Computed values

compound  symmetry  case  method  remark  result  experiment
rhombohedral Te4O9  No. 148  -  HSE06 hybrid DFT  -  calculated widest gap near the Fermi level 3.572 eV; calculated gap between filled and empty levels 3.572 eV  -
wurtzite-stannite MgCu2SiSe4  -  Ni(Cu) defect, site fraction 1/8  HSE06 hybrid DFT  -  calculated widest gap near the Fermi level 1.932 eV; calculated gap between filled and empty levels 1.932 eV; net spin moment of the cell 1 μB; largest spin moment on one atom 0.962 μB  -
monoclinic MgCd2SSe2  No. 8  Bi(Se) defect (site 4 of 4), site fraction 1/12  GGA-PBEsol  doubtful  calculated widest gap near the Fermi level 0.205 eV  -
cubic Zr3SnO8  No. 215  Bi(Sn) defect, site fraction 1/4  HSE06 hybrid DFT  -  calculated widest gap near the Fermi level 2.285 eV; calculated gap between filled and empty levels 1.346 eV; net spin moment of the cell 1 μB; largest spin moment on one atom 0.162 μB  -
Cd4SSeTe2  Pmm2  neutral Se-on-Te antisite, 32-atom cell  DFT-LDA  -  calculated widest gap near the Fermi level 0.235 eV; calculated gap between filled and empty levels 0.235 eV  -
triclinic Tl2SiSe3  No. 2  I(Se) defect (site 3 of 3), I doping level: 5.56%  HSE06 hybrid DFT  doubtful  calculated widest gap near the Fermi level 1.269 eV  undoped Tl2SiSe3 (phase not stated): band gap = 2.1 eV
monoclinic Sc2HfSiO7  No. 8  V(Hf)^{0} defect, supercell size: 44 atoms  r2SCAN+D3(BJ)-ATM  -  calculated widest gap near the Fermi level 3.259 eV; calculated gap between filled and empty levels 1.002 eV  -
rhombohedral ScBiSe3  No. 160  Ti(Sc) defect, Ti doping level: 25%  DSH  doubtful: the run may have ended in a false, metastable or unconverged electronic or spin state  calculated widest gap near the Fermi level 0.650 eV; calculated gap between filled and empty levels 0.000 eV  -